{"compound": "tetragonal MgZnSe2", "space_group": "No. 115", "system": "substitutional Rh impurity at the Mg site (Rh(Mg)), ordered phase of the alloy", "method": "hybrid DFT (HSE06)", "d_min(Rh–Se), q = +2 [Å]": 2.38, "distance of the Rh atom from the lattice site, charge +2 [Å]": 0.02, "d_min(Rh–Se), q = +1 [Å]": 2.41, "distance of the Rh atom from the lattice site, charge +1 [Å]": 0.02, "d_min(Rh–Se), q = 0 [Å]": 2.49, "distance of the Rh atom from the lattice site, charge 0 [Å]": 0.01}